First-principles data

G0W0@ωB97X-D3(BJ)//ωB97X-D3(BJ) run on gaseous Ta(OEt)5, name: pentaethoxotantalum (remark: not checked against measurements) finished: binding energy of occupied level 19 (counted from the highest, with levels of like energy grouped) = 19.8 eV, binding energy of occupied level 20 (counted from the highest, with levels of like energy grouped) = 20.1 eV, binding energy of occupied level 21 (counted from the highest, with levels of like energy grouped) = 23.7 eV, binding energy of occupied level 22 (counted from the highest, with levels of like energy grouped) = 29.8 eV, binding energy of occupied level 23 (counted from the highest, with levels of like energy grouped) = 30.3 eV